DFT results

La2ThRe2N6 [I4/mmm, No. 139] was studied in r²SCAN, where its real part of the relative permittivity at 633 nm equals 1.7 and its imaginary part of the dielectric constant at a wavelength of 633 nm equals 4.9.

Within r²SCAN, Ag5Zn [P4/mmm, No. 123] is found to have a real part of the relative permittivity at 633 nm of -20 and an imaginary part of the dielectric constant at a wavelength of 633 nm of 3.0.

Within r²SCAN, BaPd3Zn9 [C2/m, No. 12] is found to have a real part of the relative permittivity at 633 nm of -11 and an imaginary part of the dielectric constant at a wavelength of 633 nm of 14.

Within r²SCAN, Mg2ZnGa [P4/mmm, No. 123] is found to have a real part of the relative permittivity at 633 nm of -19 and an imaginary part of the dielectric constant at a wavelength of 633 nm of 12.

Within r²SCAN, Sr3Ga3Al8 [Immm, No. 71] is found to have a real part of the relative permittivity at 633 nm of -2.9 and an imaginary part of the dielectric constant at a wavelength of 633 nm of 28.

Within r²SCAN, ScZr2As2 [P4/mbm] is found to have a real part of the relative permittivity at 633 nm of 5.9 and an imaginary part of the dielectric constant at a wavelength of 633 nm of 17.

Ca2CuAu3Sn4 [P-4m2] was studied in r²SCAN, where its real part of the relative permittivity at 633 nm equals -1.2 and its imaginary part of the dielectric constant at a wavelength of 633 nm equals 10.

Within r²SCAN, YMgRh [P-62m] is found to have a real part of the relative permittivity at 633 nm of -3.5 and an imaginary part of the dielectric constant at a wavelength of 633 nm of 18.

Within r²SCAN, Ca2Ir3CuSn4 [P-4m2, No. 115] is found to have a real part of the relative permittivity at 633 nm of -6.8 and an imaginary part of the dielectric constant at a wavelength of 633 nm of 9.3.

ScTiC2 [P63/mmc, No. 194] was studied in r²SCAN, where its real part of the relative permittivity at 633 nm equals 7.5 and its imaginary part of the dielectric constant at a wavelength of 633 nm equals 14.

La3MgZn4 [R-3m] was studied in r²SCAN, where its real part of the relative permittivity at 633 nm equals -9.7 and its imaginary part of the dielectric constant at a wavelength of 633 nm equals 26.

Mn2AsO6 [P42/mnm] was studied in r2SCAN+U, where its real part of the relative permittivity at 633 nm equals 2.9 and its imaginary part of the dielectric constant at a wavelength of 633 nm equals 2.1.

Cu5ZnGa2 [I4/mmm, No. 139] was studied in r²SCAN, where its real part of the relative permittivity at 633 nm equals -9.4 and its imaginary part of the dielectric constant at a wavelength of 633 nm equals 18.

HoPdGa2 [Cmcm, No. 63] was studied in r²SCAN, where its real part of the relative permittivity at 633 nm equals -1.8 and its imaginary part of the dielectric constant at a wavelength of 633 nm equals 18.

Within r²SCAN, Pt3Au5 [P2/m] is found to have a real part of the relative permittivity at 633 nm of -12 and an imaginary part of the dielectric constant at a wavelength of 633 nm of 16.

Within r²SCAN, ThCr2Si2-type LaNi2As2 is found to have a real part of the relative permittivity at 633 nm of -0.76 and an imaginary part of the dielectric constant at a wavelength of 633 nm of 11.

HfCo4Al [F-43m, No. 216] was studied in r²SCAN, where its real part of the relative permittivity at 633 nm equals -5.4 and its imaginary part of the dielectric constant at a wavelength of 633 nm equals 22.

PdAu2Zn8 [Imm2, No. 44] was studied in r²SCAN, where its real part of the relative permittivity at 633 nm equals -15 and its imaginary part of the dielectric constant at a wavelength of 633 nm equals 23.

YMg2 Laves phase was studied in r²SCAN, where its real part of the relative permittivity at 633 nm equals -3.1 and its imaginary part of the dielectric constant at a wavelength of 633 nm equals 9.1.

Within r²SCAN, Tb4PtGa12 [Im-3m, No. 229] is found to have a real part of the relative permittivity at 633 nm of -4.1 and an imaginary part of the dielectric constant at a wavelength of 633 nm of 26.

Ba4BiTe3 [Pm-3m, No. 221] was studied in r2SCAN+rVV10, where its real part of the relative permittivity at 633 nm equals 6.2 and its imaginary part of the dielectric constant at a wavelength of 633 nm equals 1.6.

Within r²SCAN, Mg5AgGa4 [P4/mmm] is found to have a real part of the relative permittivity at 633 nm of -23 and an imaginary part of the dielectric constant at a wavelength of 633 nm of 8.4.

BaCa2Si2 [P21/m] was studied in r²SCAN, where its real part of the relative permittivity at 633 nm equals 13 and its imaginary part of the dielectric constant at a wavelength of 633 nm equals 13.

Sr2AuSb2 [C2/m, No. 12] was studied in r2SCAN+rVV10, where its real part of the relative permittivity at 633 nm equals 12 and its imaginary part of the dielectric constant at a wavelength of 633 nm equals 13.